Calculated properties

Ti<sub>3</sub>Ge [I4/mmm, tetragonal], Si on the Ge site, on 1 of 9 sublattice sites
functional: HSE12
density of states within about 0.4 eV of the Fermi energy: 0.575 states/eV per atom

HfZr<sub>3</sub> [Pmm2, orthorhombic]
functional: HSE
density of states within about 0.4 eV of the Fermi energy: 0.682 states/eV per atom

KTlTe<sub>5</sub> [Cm, monoclinic], Cs on the K site, on 1 of 4 sublattice sites
functional: GGA-PBEsol
density of states within about 0.4 eV of the Fermi energy: 0.201 states/eV per atom

Ti<sub>2</sub>IrPtCu<sub>2</sub>Al<sub>2</sub> [P-4m2, tetragonal], neutral Pt-site vacancy, 32-atom supercell
functional: r²SCAN+SOC
density of states within about 0.4 eV of the Fermi energy: 0.555 states/eV per atom

MgPd2Cu [C2/m], Co substituting for Cu, 1 in 8
functional: GGA-PBEsol
density of states within about 0.4 eV of the Fermi energy: 0.345 states/eV per atom
spin polarization P close to the Fermi level: -31.18 %
net spin magnetisation per cell: 2.049 μB
maximum spin magnetic moment on a single atom: 1.973 μB

TiMo2TaS8 [P-6m2], Se substituting for S (site 1 of 4), 4.17% Se
functional: HSEsol
density of states within about 0.4 eV of the Fermi energy: 0.214 states/eV per atom

PtPd<sub>6</sub>Au [P4/mmm, tetragonal]
functional: r²SCAN+rVV10
density of states within about 0.4 eV of the Fermi energy: 1.481 states/eV per atom

Y<sub>3</sub>ZrO [R-3m, rhombohedral], Ti on the Zr site, on 1 of 7 sublattice sites
functional: r²SCAN+D3(BJ)-ATM
density of states within about 0.4 eV of the Fermi energy: 0.900 states/eV per atom
spin polarization P close to the Fermi level: -11.87 %
net spin magnetisation per cell: 9.493 μB
maximum spin magnetic moment on a single atom: 2.321 μB

Sc<sub>3</sub>AlN<sub>2</sub> [P6<sub>3</sub>/mmc, hexagonal]
functional: LDA
density of states within about 0.4 eV of the Fermi energy: 0.396 states/eV per atom

Pd<sub>2</sub>Au<sub>7</sub> [P-31m, trigonal], Ag on the Au site (next to 6 Au and 6 Pd), on 1 of 21 sublattice sites
functional: r²SCAN
density of states within about 0.4 eV of the Fermi energy: 0.336 states/eV per atom

In<sub>2</sub>AlTe<sub>4</sub> [I-42m, tetragonal]
functional: AM05
remark: doubtful: it relaxed to a cell whose proportions differ from the given one's by over 8%
density of states within about 0.4 eV of the Fermi energy: 0.347 states/eV per atom

V<sub>5</sub>S<sub>8</sub> [C2/m, monoclinic], Mo on the vanadium site (site 2 of 3), on 1 of 10 sublattice sites
functional: GGA-PBEsol
density of states within about 0.4 eV of the Fermi energy: 0.631 states/eV per atom
spin polarization P close to the Fermi level: 19.57 %
net spin magnetisation per cell: 3.558 μB
maximum spin magnetic moment on a single atom: 1.396 μB

W4MoC5 [P-6m2], O substituting for C (site 1 of 3), 5% O
functional: vdW-DF2
density of states within about 0.4 eV of the Fermi energy: 0.132 states/eV per atom

rock-salt ScSe [Fm-3m, cubic], Cl on the Se site, on 1 of 16 sublattice sites
functional: BEEF-vdW
density of states within about 0.4 eV of the Fermi energy: 0.707 states/eV per atom

TiAl2 [I41/amd], Pd substituting for Al (next to 8 Al and 4 Ti), 12.5% Pd
functional: r²SCAN
density of states within about 0.4 eV of the Fermi energy: 0.508 states/eV per atom

Mg<sub>4</sub>NiCu [P4/mcc, tetragonal]
functional: rev-vdW-DF2
density of states within about 0.4 eV of the Fermi energy: 0.380 states/eV per atom

La<sub>5</sub>YNi<sub>4</sub>Au<sub>4</sub> [P-1, triclinic]
functional: GGA-PBEsol
density of states within about 0.4 eV of the Fermi energy: 0.730 states/eV per atom
ΔE<sub>mix</sub> vs. C2/m La<sub>3</sub>Ni<sub>2</sub>Au<sub>2</sub> and C2/m Y<sub>3</sub>Ni<sub>2</sub>Au<sub>2</sub>: 8.647 meV/atom

TiNbMo<sub>6</sub> [Amm2, orthorhombic], neutral Ti-on-Nb antisite, 32-atom supercell
functional: r²SCAN
density of states within about 0.4 eV of the Fermi energy: 0.666 states/eV per atom

Sn<sub>6</sub>GeSi<sub>5</sub> [Pm, monoclinic], Ga on the Si site (site 3 of 5), on 1 of 10 sublattice sites
functional: HISS
density of states within about 0.4 eV of the Fermi energy: 0.140 states/eV per atom

Zr<sub>5</sub>NbCN<sub>5</sub> [P4/mmm, tetragonal]
functional: GGA-PBEsol
density of states within about 0.4 eV of the Fermi energy: 0.291 states/eV per atom

NbWRuCo5 [Pmm2], neutral W-on-Nb antisite, 32-atom cell
functional: GGA-PBEsol
density of states within about 0.4 eV of the Fermi energy: 0.928 states/eV per atom

Co<sub>2</sub>PdNiTe<sub>6</sub> [R3, rhombohedral]
functional: HSE
density of states within about 0.4 eV of the Fermi energy: 0.465 states/eV per atom

NbMoCr<sub>4</sub> [F-43m, cubic], vanadium on the Mo site, on 1 of 4 sublattice sites
functional: TPSS
density of states within about 0.4 eV of the Fermi energy: 1.260 states/eV per atom

La<sub>2</sub>BiTe [R-3m, rhombohedral], P on the Te site, on 1 of 7 sublattice sites
functional: GGA-PBEsol
density of states within about 0.4 eV of the Fermi energy: 0.456 states/eV per atom